Compound & Space group & Theory & Enthalpy of formation [eV/atom] \\
\hline
Hf₄Co & Ibam & PET-OMat-S (machine-learned potential) & -0.11 \\
Ag₂CdSiTe₄ & I4̄ & PET-OMat-S (machine-learned potential) & -0.19 \\
Ti2TaNbRu2Al10 & I4/mmm & GAM & -0.33 \\
NbPbAs & P4/nmm & PBEsol & 0.20 \\